Simulation summary

PBEsol gives Mo3WZr2 (space group R-3m) a ρλ figure of merit for basal-plane transport of 11.39 10⁻¹⁶ Ω m², a ρλ product along [001] of 12.52 10⁻¹⁶ Ω m², a Voigt-Reuss-Hill Poisson ratio ν_VRH of 0.351, a longitudinal sound velocity vl (polycrystalline) of 5.470 km s⁻¹, a transverse sound velocity vt of the polycrystalline aggregate of 2.620 km s⁻¹ and a θD^el of 335.5 K.
LDA predicts that CaF2-type nickel disilicide (-1% (001) biaxial strain) has a ρλ figure of merit for basal-plane transport of 12.56 10⁻¹⁶ Ω m², a ρλ product along [001] of 11.79 10⁻¹⁶ Ω m², a strain energy per atom of 1.076 meV/atom and an average in-plane stress (tensile positive) of -1.565 GPa.
PBEsol predicts that fluorite-type CoSi2 (space group Fm-3m) (+1% biaxial strain in the (111) plane) has a ρλ figure of merit for basal-plane transport of 9.387 10⁻¹⁶ Ω m², a ρλ product along [001] of 9.250 10⁻¹⁶ Ω m², a strain energy per atom of 2.894 meV/atom and an average in-plane stress (tensile positive) of 3.593 GPa.
r²SCAN predicts that GaPdV2 (space group P4/mmm) has a ρλ figure of merit for basal-plane transport of 6.336 10⁻¹⁶ Ω m² and a ρλ product along [001] of 11.83 10⁻¹⁶ Ω m².